WNbZr2N4 [C2/m, #12] / DFT (r2SCAN) / average Nb-site bond length (6 nearest neighbors) 2.202 Å
NbLa4As2Te [P2/m, #10] / DFT (r2SCAN) / average Nb-site bond length (6 nearest neighbors) 3.127 Å
W2NbSe6 [Cm] / r2SCAN+D3(BJ) / average Nb-site bond length (6 nearest neighbors) 2.576 Å
foordite (SnNb2O6) / DFT (r2SCAN) / average Nb-site bond length (6 nearest neighbors) 2.013 Å
NbMo3S7Se [Cm] / r2SCAN+D3(BJ) / average Nb-site bond length (6 nearest neighbors) 2.444 Å
Sr2Nb3O8 [C2/m] / DFT (r2SCAN) / average Nb-site bond length (6 nearest neighbors) 2.081 Å
NbHf2S5Te [Cm, #8] / r2SCAN+D3(BJ) / average Nb-site bond length (6 nearest neighbors) 2.594 Å
NbTiSe2Te2 [C2/m, #12] / r2SCAN+D3(BJ) / average Nb-site bond length (6 nearest neighbors) 2.696 Å
NbSTe [Cm] / r2SCAN+rVV10 / average Nb-site bond length (6 nearest neighbors) 2.643 Å
NbZrSe2Te2 [C2/m] / rVV10 / average Nb-site bond length (6 nearest neighbors) 2.789 Å
NbZrW2C4 [P2/m] / DFT (r2SCAN) / average Nb-site bond length (6 nearest neighbors) 2.256 Å
NbWSSe3 [C2/m, #12] / r2SCAN+D3(BJ) / average Nb-site bond length (6 nearest neighbors) 2.555 Å